Computed values

We ran r²SCAN+rVV10 on Mo(CO)6 adsorbed on a full inhibitor layer of butanal (bound by butanal → C4H7O* + ½ H2; 4.0 per nm²) on clean W(110) (1.48 nm² cell) (remark: not checked against measurements) and found that its molecular ΔE_ads (negative for binding) is -0.40 eV. We ran ωB97M-V//r²SCAN+rVV10 on octylphosphonic acid adsorbed on methylated amorphous SiO2 with 2.8 × 10¹⁴ Si-CH3/cm² and 1.4 × 10¹⁴ OH/cm² (SiOCH model) (2.90 nm² cell) (remark: not checked against measurements; one patch of a glass that a learned potential made; the slab may have a lower form) and found that its molecular ΔE_ads (negative for binding) is -1.52 eV. When MoO2Cl2 adsorbed on a full inhibitor layer of butanethiol (bound by BuSH → C4H9S* + ½ H2; 5.7 per nm²) on clean Ru(0001) (1.57 nm² cell) is calculated with optB88-vdW//r²SCAN+rVV10 (remark: not checked against measurements; it binds more strongly between the inhibitors), the molecular ΔE_ads (negative for binding) is -0.76 eV. When tricarbonyl(2,3-dimethylbutadiene)ruthenium adsorbed on a full inhibitor layer of acetylacetone (enol) (bound by Hacac + NH2* → C5H7O2* + NH3; 3.4 per nm²), less one molecule per cell, on a-Si3N4 surface bearing 4.3 NH2 groups and 4.3 NH groups per nm² (1.16 nm² cell) is calculated with HSE06-D3(BJ)//r²SCAN+rVV10 (remark: not checked against measurements; one patch of a glass that a learned potential made; the slab has a lower form), the molecular ΔE_ads (negative for binding) is -0.71 eV.